Q: What does MACE-MPA-0 (machine-learned potential) give for MgZnAl<sub>4</sub>Te<sub>8</sub> (space group #216)?
A: The Hill shear modulus is 17.36 GPa, the VRH Young's modulus is 46.45 GPa, the elastic stiffness constant C<sub>11</sub> is 59.26 GPa, the elastic stiffness constant C<sub>12</sub> is 41.96 GPa, the elastic stiffness constant C<sub>44</sub> is 27.60 GPa and the Poisson's ratio (Hill) is 0.338.